With r²SCAN with half a core hole, we obtain for an O atom (neighbours Zn at 2.00 Å (which has 4 O), Zn at 2.00 Å (4 O), Zn at 2.06 Å (4 O), Zn at 2.15 Å (4 O), Zn at 2.31 Å (4 O)) in low-density a-InGaZnO₄ (ρ = 5.53 g/cm³) (defect-free, melt-quenched sample 4, broadened by 1 eV, energy scale aligned to the experimental peak of ZnO) (remark: not checked against measurements; a learned potential made the glass) an absolute height of the 1st of 3 peaks in the oxygen K-edge absorption spectrum of 1.40 Mb, an O K-edge XAS intensity at the top of peak 2 of 3 (as a cross section) of 1.35 Mb and an O K-edge XANES peak cross-section (peak 3 of 3) of 0.97 Mb.